Calculated properties

Calculations on the ordered In0.25Al0.75P0.5Sb0.5(11-20) surface [R3m] (10.5 Å thin film) with DFT (LDA) yield an E_vac − E_CBM of 4.53 eV.
Calculations on the (110) facet of copper(II) molybdate (CuMoO4) [Cmcm] (14.4 Å thin film) with DFT (r2SCAN) yield an E_vac − E_CBM of 5.15 eV.
With DFT (r2SCAN), we obtain for the NaBC(11-20) surface [P63/mmc] (7.0 Å thin film) an E_vac − E_CBM of 1.74 eV.
With DFT (r2SCAN), we obtain for the SrAgTaS4(001) surface [P21/m] (7.7 Å thin film) an E_vac − E_CBM of 3.39 eV.
With DFT (r2SCAN), we obtain for a (11-20)-oriented slab of FrLuS2 (approximately 8 Å thick, indexed in the ordered unit cell, with Rb on the outermost Fr sites) an E_vac − E_CBM of 1.74 eV.
Calculations on the (10-10) surface of Zn6Se5Te [P31m] (18.1 Å film) with PBEsol+D3 yield an E_vac − E_CBM of 4.07 eV.
Calculations on the (11-20) surface of HgZn4STe4 [R3m] (8.5 Å film) with r²SCAN+rVV10 yield an E_vac − E_CBM of 3.67 eV.
Calculations on the YNiF5(110) surface [C2/c] (10.1 Å thin film) with DFT (PBEsol) (remark: not the ground state) yield an E_vac − E_CBM of 6.21 eV.
Calculations on the SrSnF6(001) surface [Fm-3m] (4.4 Å thin film) with r²SCAN+D3(BJ) yield an E_vac − E_CBM of 2.63 eV.
Calculations on a sheet of HfZrPtSe6 [Cm] (1 layer) with DFT (LDA) yield an E_vac − E_CBM of 5.01 eV.
With optPBE-vdW, we obtain for the Ba2MgF6(100) surface [I4/mmm] (8.0 Å thin film) an E_vac − E_CBM of 2.05 eV.
With hybrid DFT (HSE06), we obtain for the Cu2CdGeSTe3(010) surface [Cm] (12.7 Å thin film) an E_vac − E_CBM of 4.30 eV.
With HISS+SOC, we obtain for the CsNa2H2F(010) surface [Immm] (9.2 Å thin film) an E_vac − E_CBM of 0.59 eV.
Calculations on a sheet of BiSeBr with sX-LDA (remark: doubtful) yield an E_vac − E_CBM of 4.87 eV.
Calculations on the Cs2TlSb(100) surface [Imm2] (11.5 Å thin film) with HLE16 yield an E_vac − E_CBM of 1.71 eV.
With hybrid DFT (HSE06), we obtain for the Rb5H3Cl2(100) surface [C2/m] (6.2 Å thin film) an E_vac − E_CBM of 1.16 eV.
With hybrid DFT (HSE06), we obtain for a nanosheet of ordered PdSe0.5S1.5 [Pc] (1-layer-thick film) an E_vac − E_CBM of 4.27 eV.
With hybrid DFT (HSE06), we obtain for the LiMgInO3(010) surface [Imm2] (10.7 Å thin film) an E_vac − E_CBM of 2.48 eV.
Calculations on the ordered In0.5Ga0.5P0.25Sb0.75(11-20) surface [P3m1] (6.5 Å thin film) with DFT (r2SCAN) yield an E_vac − E_CBM of 4.33 eV.
Calculations on the InSbO3(11-20) surface [R3m] (5.9 Å thin film) with DFT (LDA) (remark: doubtful: the cells may differ in a second way, such as a distortion that only some of them made, so their differences needn't come from the stated change) yield an E_vac − E_CBM of 4.14 eV.
With hybrid DFT (HSE06), we obtain for the (001) surface of YSeO3F [P21/c] (3.5 Å film) an E_vac − E_CBM of 2.01 eV.
With hybrid DFT (HSE06), we obtain for the CsReCl6(11-20) surface [R-3] (4.7 Å thin film) an E_vac − E_CBM of 5.99 eV.
With hybrid DFT (HSE06), we obtain for the (10-10) surface of Rb2NaP [P63/mmc] (4.6 Å film) an E_vac − E_CBM of 1.47 eV.
Calculations on the AlB3N4(11-20) surface [R3m] (6.7 Å thin film) with DFT (PBEsol) yield an E_vac − E_CBM of 3.48 eV.